La2InSi2 (lanthanum indium silicide) in No. 55, structure optimized with r2SCAN, axes chosen so that b > a > c
functional: r2SCAN + SOC
areal ballistic conductance for transport normal to the (111) plane: 0.291 ×10¹⁵ S/m²